At the DFT-PBEsol level, the Ca2GeP2(100) surface in Cmc2_1, orthorhombic (slab thickness = 7.6 Å) shows a surface energy of 0.81 J/m². At the hybrid DFT (HSE06) level, the Zr6GeBi2(10-10) surface in P-62m, hexagonal (slab thickness = 13.2 Å) (remark: doubtful: it includes the strain energy of another functional's geometry) shows a surface energy of 1.41 J/m². At the vdW-DF3-opt2 level, the (110) surface of InNiGe in F-43m (10.4 Å film) (remark: doubtful: it includes the strain energy of another functional's geometry) shows a surface energy of 1.05 J/m². At the r2SCAN+D3(BJ) level, the Cu3Al4(11-20) surface in R-3m, rhombohedral (slab thickness = 4.2 Å) shows a surface energy of 1.64 J/m². According to PET-MAD-S 1.6 (machine-learned potential), the Pd8AuIn2(100) surface in C2/m, monoclinic (slab thickness = 13.4 Å) has a surface energy of 1.48 J/m². At the hybrid DFT (HSE06) level, the Ba2MgAsSb(100) surface in Cmc2_1, orthorhombic (slab thickness = 9.5 Å) shows a surface energy of 0.68 J/m². According to MACE-MPA-0 (machine-learned potential), the Rh2Sn(001) surface in Pnma, orthorhombic (slab thickness = 8.0 Å) has a surface energy of 1.47 J/m². According to DFT (r2SCAN), the Cd2HgSe2Te(010) surface in Cm, monoclinic (slab thickness = 11.0 Å) has a surface energy of 0.26 J/m². At the r2SCAN+SOC level, the Au4Si(001) surface in C222_1, orthorhombic (slab thickness = 11.7 Å) (remark: doubtful: it includes the strain energy of another functional's geometry) shows a surface energy of 0.95 J/m². At the DFT (r2SCAN) level, the (10-11) surface of Co2Pd3 in R-3m (6.9 Å film) shows a surface energy of 1.79 J/m². According to vdW-DF3-opt2, the InGa4Bi(11-20) surface in P6/mmm, hexagonal (slab thickness = 4.7 Å) (remark: doubtful: it includes the strain energy of another functional's geometry) has a surface energy of 0.49 J/m². According to DFT (LDA), the (100) surface of Ir2NiO6 in P42/mnm (6.6 Å film) (remark: doubtful: it includes the strain energy of another functional's geometry) has a surface energy of 2.37 J/m². At the MS-PBEl level, the Rb2AgAuH6(100) surface in I4/mmm, tetragonal (slab thickness = 11.7 Å) (remark: doubtful: it includes the strain energy of another functional's geometry) shows a surface energy of 0.10 J/m². At the r2SCAN+D4 level, the RbAgHgSe2(010) surface in C2/m, monoclinic (slab thickness = 8.8 Å) (remark: doubtful: it includes the strain energy of another functional's geometry) shows a surface energy of 0.26 J/m². At the AM05 level, the Y5NiAu4(101) surface in P4/mmm, tetragonal (slab thickness = 3.4 Å) (remark: doubtful: it includes the strain energy of another functional's geometry) shows a surface energy of 1.54 J/m². At the DFT-PBEsol level, the NbNiSi(100) surface in Pnma, orthorhombic (slab thickness = 9.3 Å) shows a surface energy of 3.18 J/m².